| formula | case | method | remark | passivation energy (negative if exothermic) relative to molecular Br₂, for EF at the 4H-SiC mid-gap [eV] | passivation ΔE (exothermic negative) for reaction with HBr giving off 1/2 H₂, Fermi level at gap center of 4H-SiC [eV] |
|---|---|---|---|---|---|
| Si dangling bond (backed by three C) with added Br near the interface of nitrided SiO2 on the polar faces of 4H-SiC | interface 1, nitrided SiO₂ against the Si face ((0001)) of 4H-SiC, 0.7 Å into the 4H-SiC | HISS | one site in one model; the site was built around H, so may be tight; a lower structure may be missing; its depth differs with its charge; not checked against measurements | -2.25 | -1.69 |